Computed values

trigonal Ta3Cr2Mo4 (P-3m1, no. 164), uniaxially strained by +0.75% along [1-100]
functional: SevenNet-l3i5 (machine-learned potential)
E_strain: 0.276 meV per atom
uniaxial stress σ (positive in tension): 0.755 GPa

Na4Y2ScInS8 (C2/m), +2% biaxial strain in the (100) plane
functional: PET-OMat-S+D3(BJ) (machine-learned potential)
E_strain: 5.824 meV per atom
average of the two in-plane principal stresses (tension taken as positive): 2.111 GPa

orthorhombic Co3GeSi (Cmcm, no. 63), (001)-plane biaxial strain: -2.4%, cell clamped out of plane
functional: PET-OMat-S (machine-learned potential)
E_strain: 18.43 meV per atom
average of the two in-plane principal stresses (tension taken as positive): -10.88 GPa

rock-salt potassium bromide (Fm-3m, no. 225), uniaxially strained by -1.5% along [111]
functional: PET-MAD-S 1.6+D3(BJ) (machine-learned potential)
E_strain: 0.364 meV per atom
uniaxial stress σ (positive in tension): -0.222 GPa

tetragonal CoNiP (P4/nmm, no. 129), biaxial ε_∥ = -1.5%, (100) plane
functional: OFR2
E_strain: 6.100 meV per atom
average of the two in-plane principal stresses (tension taken as positive): -6.114 GPa

tetragonal La3YIn4 (P4/mmm, no. 123), uniaxially strained by +3% along [100]
functional: MACE-MPA-0 (machine-learned potential)
E_strain: 1.118 meV per atom
uniaxial stress σ (positive in tension): 0.344 GPa

BiBr3 (P21/c), -0.5% uniaxial strain along [010]
functional: rev-vdW-DF2
E_strain: 0.063 meV per atom
uniaxial stress σ (positive in tension): -0.087 GPa

PbTaNbV2O11 (R3m), -2% biaxial strain in the (0001) plane
functional: DFT-PBEsol
E_strain: 7.671 meV per atom
average of the two in-plane principal stresses (tension taken as positive): -3.944 GPa

Y3ZnGa2 (I4/mmm), +3% biaxial strain in the (001) plane
functional: SevenNet-0 (machine-learned potential)
E_strain: 8.756 meV per atom
average of the two in-plane principal stresses (tension taken as positive): 2.045 GPa

tetragonal calcium titanate (I4/mcm, no. 140), uniaxially strained by -1.5% along [110]
functional: MACE-MPA-0 (machine-learned potential)
E_strain: 2.138 meV per atom
uniaxial stress σ (positive in tension): -4.026 GPa

YFe2GeP (I4mm), +1.2% uniaxial strain along [110]
functional: MACE-MPA-0 (machine-learned potential)
E_strain: 1.086 meV per atom
uniaxial stress σ (positive in tension): 1.961 GPa

tetragonal Hf3Mn2Pd (P4/mmm, no. 123), (110)-plane biaxial strain: +2%, cell clamped out of plane
functional: SevenNet-0 (machine-learned potential)
E_strain: 13.17 meV per atom
average of the two in-plane principal stresses (tension taken as positive): 6.184 GPa